| compound | symmetry | case | theory | remark | result | observed |
|---|---|---|---|---|---|---|
| HgCd₂La₃ | P3̄m1 | - | LDA | doubtful: it includes the strain energy of another functional's geometry | mixing energy relative to LaCd and LaHg in the Pm3̄m structure 0.123 meV/atom | - |
| Al₂AuCo | Fm3̄m | - | r2SCAN | - | single-crystal elastic constant C44 83.03 GPa; unscreened plasma energy averaged over polarisation directions 5.992 eV; ρ × λ (directional average) 8.242 10⁻¹⁶ Ω m²; Poisson's ratio (Hill) 0.420 | - |
| AlRu₂Mo₃ | P4/mmm | - | PBE | - | DOS within ~0.2 eV of E_F 0.744 states/eV per atom | - |
| half-Heusler CoZrAs | - | - | LDA | - | formation energy per atom -1.0 eV/atom | - |
| GaP (gallium monophosphide) | - | biaxially strained by -1% in the (001) plane | r2SCAN | - | calculated electronic band gap 1.7 eV | unstrained GaP (zincblende, F-43m): band gap 2.25 eV (300 K) |
| GaBP₂ | P3m1 | biaxially strained by +2.4% in the (0001) plane | PBEsol | - | unit cell dimension a 3.572 Å; lattice constant c 5.872 Å; mass density 3.647 g/cc; mean nearest-neighbour distance 2.094 Å; shortest P–X distance (X in the first shell) 1.978 Å; longest P bond length in the first coordination shell 2.339 Å | - |
| β-carborundum | - | uniaxial strain ε = -1.6% along [110] | GFN1-xTB (tight binding) | - | strain-induced change in total energy 3.226 meV/atom; σ (uniaxial, tension positive) -5.766 GPa | - |
| SrSi (strontium monosilicide) | Cmcm | constrained to the BaSi lattice | r2SCAN | doubtful | mean Fermi velocity ⟨v_F⟩ 3.814 10⁵ m/s | - |